Simulation summary

Crystal; Symmetry; Functional; Directional harmonic mean hole mass ⟨1/m_h*⟩⁻¹ [m₀]
Ag3 Cl1 S1; No. 146; r²SCAN; 2.121